crystal  symmetry  case  method  remark  result
hydroxylated monoclinic HfO2(-111), with 2.3 terminal OH and 2.3 bridging OH per nm²  -  band of the bend of OH bonded to two Hf (mixed with the Hf-O stretch of OH bonded to two Hf; the 4th highest in wavenumber of 5 such; one mode per cell) at the reacting site after the step O-HfCl3* + H2O → O-HfCl2(OH)* + HCl (earlier: HfCl4 binds at O-H and loses Cl as HCl), 1.3 nm² cell  r²SCAN+rVV10  not checked against measurements; the product may have lower forms  infrared intensity (per cell, field normal to the surface) 3.6 km/mol
gaseous tmeda  -  tmeda: tetramethylethylenediamine  PBE0-D3(BJ)  -  dipole moment 0.55 D; HOMO energy -6.03 eV; computed HOMO-LUMO gap 5.83 eV; zero-point energy 585.1 kJ/mol; standard entropy at 298 K 399 J/(mol K)
PtAl  P213  free-standing 0.48 nm diameter [100] nanowire, 6 atoms per repeat, as Al3Pt3, 300 K, current along the wire  PBEsol + non-self-consistent spin-orbit coupling on rescaled r²SCAN geometries  not checked against measurements; partly reconstructed from the ideal cut  ballistic conductance 3.00 G₀; ballistic conductance per cross-sectional area 1.31 ×10¹⁵ S/m²; ratio to the bulk's ballistic conductance per area 6.61; ratio to the bulk's conductivity (at the same constant relaxation time) 10.1
amorphous Si3N4 surface with 4.3 NH2 nm⁻² and 4.3 NH nm⁻²  -  reaction N-H* + Hf(MeCp)2Me2 → N-Hf(MeCp)2Me* + CH4 (Hf(MeCp)2Me2 = dimethylbis(methylcyclopentadienyl)hafnium), 2.33 nm² cell  rev-vdW-DF2//r²SCAN+rVV10  not checked against measurements; its edge-sharing tetrahedra may be unusually reactive; one patch of a glass that a learned potential made; the slab has a lower form  reaction energy (from the separated reactants to the adsorbed products) -2.11 eV; reaction energy (from the separated reactants to the separated products) -1.93 eV; desorption energy of the gaseous product 0.18 eV
2,2,6,6-tetramethyl-3,5-heptanedione (enol) adsorbed on bare Ru(0001)  -  coverage 0.63 per nm², intact  r²SCAN+rVV10  this method missed its lab check  adsorption energy (negative if bound) -2.46 eV
an O vacancy with added N near the interface of orthorhombic Hf0.5Zr0.5O2(100) on amorphous SiO2  -  0.3 Å into the orthorhombic Hf0.5Zr0.5O2 from interface 1  HSE06  one site in one model; includes a wider rearrangement of the stack; this method missed its lab check  transition level above valence band of orthorhombic Hf0.5Zr0.5O2 (+3/0) 2.19 eV; transition level above valence band of orthorhombic Hf0.5Zr0.5O2 (+3/-1) 2.18 eV
hydroxylated α-cristobalite SiO2(101) (single silanols, 4.9 OH/nm²)  -  surface O atom (bonded to H and Si, and to Hf of the adsorbate; level with the adsorbate-free surface's top heavy atom) beside the adsorbed product of the step O-H* + Hf(OEt)4 → O-Hf(OEt)3* + EtOH, coverage 0.61 per nm²  r²SCAN+rVV10  the product may have lower forms  bond length O-H 0.97 Å; bond length O-Si 1.65 Å; bond length O-Hf (to the adsorbate) 2.44 Å
RuSi (ruthenium monosilicide)  Pm-3m, #221  free-standing [111] NW (diameter 0.43 nm), 6 atoms per repeat, as Ru3Si3  RPBE on rescaled r²SCAN geometries  -  largest atomic magnetic moment 0.52 μB; lowest atomic magnetic moment (negative if opposed to the largest) -0.03 μB; net sum of the atomic magnetic moments (per 6-atom cell) 1.47 μB
gas-phase reaction Al(C2H5)F2 → Al(CH2)F2 + CH3  -  -  ωB97M-V//PBE0-D3(BJ)  not checked against measurements  reaction enthalpy at 298 K 350.5 kJ/mol
interstitial N at the coincidence interface of RuAl(110) with Ti(0001)  -  one solute atom per 1.26 nm², matched at 10:18 surface cells, rotated by 5.3°, Ti strained by -2.2% and -4.2%  r2SCAN  not checked against measurements; an idealized interface, with no sites tried inside the Ti  segregation energy from an interstitial site in bulk RuAl (negative if bound) (most stable site) -2.44 eV
α-GeTe  R3m  interstitial B  HSE06  a lower state may be missing; spin-orbit coupling matters here, and is left out; a charge may not be stable; this method missed its lab check  transition level above valence band (-2/-3) 0.43 eV; transition level below conduction band (-2/-3) 0.29 eV
bare NiAl(110)  -  surface Ni atom (bonded to H, 6 Al and 4 Ni, and to Si of the adsorbate; level with the adsorbate-free surface's top heavy atom) beside reacted SiH3Cl (split into SiH3 (on Ni) and Cl (on Al and Ni)), coverage 1.08 per nm²  r²SCAN+rVV10  other products may be lower  bond length Ni-H 1.59 Å; shortest bond length Ni-Al 2.50 Å; longest bond length Ni-Al 2.56 Å; shortest bond length Ni-Ni 2.74 Å; longest bond length Ni-Ni 2.91 Å; bond length Ni-Si (to the adsorbate) 2.38 Å
the reaction N(CH3)2* → CH3NCH2* + H* on Si-terminated NbSi2(10-12)  -  -  rev-vdW-DF2  -  C-H distance in the transition state (breaking bond) 1.50 Å; magnitude of the transition state's imaginary frequency (rigid slab) 1032 cm-1; net Bader charge on the adsorbate in the transition state -0.88 e; zero-point correction to the forward barrier -0.17 eV
amorphous phase of In-Ga-Zn-O with 10:1:1 cation stoichiometry  -  O atom (bonded to 3 In; 3.72 Å from the defect) at an O vacancy (charge +2; the missing O was bonded to 3 In; nearest metals In at 1.7 Å, In at 2.3 Å, In at 2.4 Å, In at 3.1 Å and In at 3.3 Å)  HSE06 on r²SCAN geometries  such values missed their lab check; a learned potential made the glass; includes a lasting rearrangement of the glass  quadrupole coupling C_Q of ¹⁷O 5.60 MHz
cyclo-C(CH2CH3)(O)CHCHCHCH adsorbed on Ni(111)  -  -  rev-vdW-DF2  -  shortest bond from adsorbate O to surface Ni 1.91 Å; shortest bond from adsorbate C to surface Ni 1.98 Å; longest C-C bond length within the adsorbate 1.54 Å; C-O bond length within the adsorbate 1.45 Å
cleavage of the Si–Si bond in the Si cluster model Si(SiH3)(OH)2-SiH3 by aqueous NH2O⁻  -  3 further explicit waters, etchant at 1 mol/L, associative path  PBE0-D3(BJ)/SMD//B3LYP-D4  this method missed its lab check; the change with temperature is unreliable  log10 of the Eyring rate per bond in s⁻¹ (80 °C, 1 mol/L of etchant) 6.9